First-principles data

CaBeP (P6₃/mmc) | r2SCAN | formation energy -0.86 eV per atom